Simulation summary

Q: What does r2SCAN+SOC give for S$_{2}$TiV (Pmma)?
A: The orbital moments (spins along b, Ti) is -0.020 μB, the orbital moments (spins along a, Ti) is -0.025 μB and the orbital moments (spins along a, V) is -0.022 μB.

Q: What does r2SCAN+SOC give for Fe$_{4}$RuV$_{5}$ (P4/mmm)?
A: The orbital moments (spins along c, Ru) is 0.015 μB and the orbital moments (spins along a, Ru) is 0.018 μB.

Q: What does r2SCAN+SOC give for LaYRu4 (R3m)?
A: The orbital moments (spins along c, Y) is -0.002 μB and the orbital moments (spins along a, Y) is 0.001 μB.

Task: estimate the r2SCAN+SOC result for 1T-manganese diselenide.
Answer: orbital moments (spins along c, Mn) 0.029 μB, orbital moments (spins along c, Se) 0.017 μB, orbital moments (spins along a, Mn) 0.026 μB and orbital moments (spins along a, Se) 0.015 μB